* TMS-silylated amorphous SiO₂ with 2.1 O-SiMe3 and 2.1 OH per nm², O atom (in C3H6O2; bonded to H and C; donating an H bond to O) of reacted EtCOOH (turned into C4H9O2 (with CH3 from the slab, on Si)), coverage 0.69 per nm²: r²SCAN ΔSCF on r²SCAN+rVV10 geometries (remark: its lab check passed, but had no case like this; one small patch, and a learned potential made the glass; the surface is metastable, as it has a lower form; other products may be lower) O 1s binding energy (referenced to the vacuum level of the adsorbate-free surface, calibrated to one measured line) 537.35 eV, binding energy offset of the oxygen 1s photoemission peak from the substrate's own peak -0.23 eV, initial-state contribution to the O 1s core-level shift relative to the substrate peak -0.58 eV, relaxation contribution to the O 1s chemical shift with respect to the substrate peak 0.35 eV